crystal	space group	case	functional	result
CrRaS2	P4/nmm, No. 129	ferromagnetic (110) planes stacked antiferromagnetically	GGA-PBEsol	largest atomic spin magnetic moment 2.992 Bohr magnetons; energy referenced to the state obtained from a ferromagnetic (FM) initial guess 107.2 meV per Cr atom
AgMnO2	P-1	-	PBEsol+SOC	largest atomic spin magnetic moment 3.434 Bohr magnetons; magnitude of the largest atomic orbital magnetic moment 0.007 Bohr magnetons
CrHfF6	I4/mmm	spins alternating (001) planes	HSE	largest atomic spin magnetic moment 3.760 Bohr magnetons
NiPdF6	R-3, No. 148	up-up-down-down spin configuration	HSE	largest atomic spin magnetic moment 1.742 Bohr magnetons; magnetic energy difference E − E(FM start) -3.802 meV per Ni atom